Simulation summary

Measurements on GaP (F-43m) find an ionisation energy of 6 eV (approximate). Within PBE+D3, a (101̄0)-oriented 2H-gallium monophosphide surface (13.3 Å film) is found to have a valence band maximum below the vacuum level of 5.0 eV. Within GGA-PBE, KRbAl₂Ge₂O₈ [P3] is found to have an E_f of -2.3 eV atom⁻¹. Within LDA, ScBSe₃ [I4̄m2] is found to have a lowest optical-branch frequency at the BZ center (negative for an imaginary mode) of 38.31 1/cm. La₂YScO₆ [R3] was studied in SevenNet-l3i5+D3(BJ) (machine-learned potential), where its volume per atom equals 15 A^3/atom. ThAg₂ [P6/mmm] was studied in GGA-PBEsol, where its E_f equals -0.2 eV atom⁻¹. Within LDA, Sc₃InGa₂N₆ [P3m1] is found to have a conduction-band effective mass of 0.28 mₑ. A sheet of YScCl₆ [R3] (1 layer) was studied in PBE+D3(BJ), where its electron affinity (EA) equals 4.1 eV. A Cu_Co center in CoNi₃O₄ [P2/m] (1 in 4) was studied in GGA-PBEsol, where its substitutional energy equals 0.3 eV. a (0 1 0)-oriented Ag₂CuSn surface [P2₁/m] (4.6 Å film) was studied in PET-MAD-S 1.6 (machine-learned potential), where its γ_surf equals 0.8 J/m². Within GGA-PBE, a V_Li⁰ center (next to 10 Li and 4 Mg) in Li₃Mg₂ [P1̄] (35-atom cell, Li-rich) is found to have an E_f of 0.7 eV. Within r²SCAN, a sheet of In₄TeSe₂S [Cm] (2 layers) (remark: doubtful) is found to have a valence band maximum below the vacuum level of 5.6 eV. A neutral As vacancy (site 4 of 4) in GaAl2BAs4 [Pm] (32-atom cell, from the pure elements) was studied in GGA-PBEsol (remark: doubtful: it includes the strain energy of another functional's geometry), where its E_f equals 3.1 eV. Within r²SCAN, vacancy-ordered double perovskite Rb2SnBr6 [Fm-3m] is found to have a volume per atom of 35 A^3/atom. A Pb_In center in zinc-blende indium monoantimonide (1 in 16) was studied in GGA-PBE (remark: doubtful), where its substitutional energy equals 0.8 eV. Ge₂Si [C2/m] (under +0.5% of biaxial strain in the (001) plane ({311} on the underlying cubic axes)) was studied in GGA-PBEsol, where its cell parameter a equals 13.14 angstrom, its b-axis lattice constant equals 3.986 angstrom and its lattice constant c equals 5.576 angstrom. The (100) surface of MoGe2 [Pnma] (12.6 Å film) was studied in LDA, where its mean density of states in a window of roughly ±0.2 eV centred on EF equals 0.483 states/eV per atom.